t-phase Hf0.5Zr0.5O2 (space group P42/nmc), polar-phase (011) in-plane lattice, ε∥ = -1%, this phase in its lowest-energy epitaxial orientation, single quasirandom Hf16Zr16O64 supercell; r2SCAN+rVV10; mean Born dynamical charge of Hf: 5.32 e; mean Born dynamical charge of Zr: 5.40 e; mean Born dynamical charge of O: -2.68 e
t-phase HfO2 (space group P42/nmc), unstrained; r2SCAN+rVV10; mean Born dynamical charge of Hf: 5.28 e; mean Born dynamical charge of O: -2.64 e